At the DFT-PBEsol level, Al3 Ga1 In1 P5 [Imm2] shows a theoretical density of 3.277 g/cm³, an average nearest-neighbor distance ⟨dNN⟩ of 2.386 Å, a length of lattice vector a of 3.918 Å, a unit-cell edge length b of 3.922 Å, a c of 27.73 Å and a ⟨d⟩ from the P site to its 4 NNs of 2.402 Å.
At the DFT (LDA) level, BaAl4 [I4/mmm] (+4.5% biaxial strain in the (001) plane) shows an εzz (z normal to the (001) plane) of -3.740 %.
At the DFT-PBEsol level, Al1 As1 In2 N2 [Pm] shows a V/N of 16.9 Å³/atom.
According to DFT-PBE, ordered Nb0.25Ta0.75O2 [C2/m] (remark: doubtful: it includes the strain energy of another functional's geometry) has an enthalpy of formation of -2.56 eV/atom.
According to GFN1-xTB (tight binding), C7 Si6 Sn1 [R3m] (+2% biaxial strain parallel to (11-20), zero out-of-plane strain) has a directionally averaged hole effective mass (harmonic mean) of 1.262 mₑ.
According to PET-OMAD-S (machine-learned potential), Al1 Bi1 S3 [R3c] (external pressure of 0.5 GPa) has a V/N of 20.8 Å³/atom.
At the PET-OMAD-S (machine-learned potential) level, ordered W0.25Mo0.75C [P63/mmc] ((0001) in-plane biaxial strain of -1.2%) shows a V/N of 10.1 Å³/atom.
According to PET-OMat-S (machine-learned potential), Al4 N1 Sb3 [P-43m] has a lowest zone-centre optic mode frequency (negative when imaginary) of 80.76 1/cm.
According to DFT (LDA), O1 Sr1 [P63/mmc] (initialized in the wurtzite phase) has an E − E_rocksalt of 94.24 meV atom⁻¹.
According to DFT (LDA), ordered Hf0.5Zr0.5O2 [Cmmm] has a lowest zone-centre optic mode frequency (negative when imaginary) of 110.6 1/cm.
At the WC level, Pb8 S6 Se1 Te1 [R-3m] (uniaxial [0001] strain of -0.5%) shows a V/N of 27.4 Å³/atom.
According to DFT (LDA), InI [Cmcm] has a GH of 12.59 GPa and an aggregate Young's modulus Y (VRH) of 32.30 GPa.
At the DFT-PBEsol level, C2 Si1 Ti1 [P3m1] (remark: without LO-TO splitting) shows a highest Γ-point phonon frequency of 804 1/cm.
According to DFT-PBEsol, cubic CsSnI3 has an enthalpy of formation of -1.11 eV/atom.
According to DFT-HSE06, Sr2HfGeO6 [Fm-3m] has a calculated lowest direct band-gap energy E_dir of 6.408 eV.
According to MACE-MPA-0 (machine-learned potential), Mg6SnZnSe8 [C2/m] (-3% biaxial strain in the (001) plane, other dimensions held) has a strain energy Es of 18.37 meV atom⁻¹ and a mean in-plane normal stress in the tension-positive convention of -4.854 GPa.